[DFT-HSE06] Fe2BiSbO8 (Immm), +2.4% [100] uniaxial strain, lateral dimensions fixed: net magnetic moment μ = 0.00 Bohr magnetons per atom
[MACE-MPA-0 (machine-learned potential)] Hf3C2N (P-3m1): mean atomic volume = 12.2 A^3/atom
[DFT (LDA)] B2PAs (P-4m2), under 4 GPa pressure (remark: doubtful): mean electronic dielectric constant ε∞ = 9.475, orientationally averaged refractive index in the long-wavelength limit = 3.078
[DFT-r2SCAN] PtIn4 (Pm-3m), using the CoIn4 cell parameters: DOS within ~0.2 eV of EF = 0.423 states/eV per atom, intraband plasma frequency ωp (isotropic average) = 6.312 eV, ρ0λ averaged over transport directions = 12.14 10⁻¹⁶ Ω m²